Calculated properties

Within LAK on r2SCAN geometries, diamond:N (Fd-3m host, 0.781% N occupancy of the C sites, 1.4×10²¹ dopants per cm³) (neutral dopants in a periodic supercell, lattice constants fixed at the undoped r2SCAN values, 3m site symmetry, without SOC) (remark: not checked against measurements) is found to have a calculated mean energy of the majority-spin N p level in the gap (above the valence band edge) of 2.40 eV, a calculated bottom of the majority-spin N p level in the gap (above the valence band edge) of 2.16 eV, a calculated top of the majority-spin N p level in the gap (above the valence band edge) of 2.55 eV, an occupancy of the majority-spin N p level in the band gap of 100 % and a share on N of the majority-spin N p level in the gap of 27 %.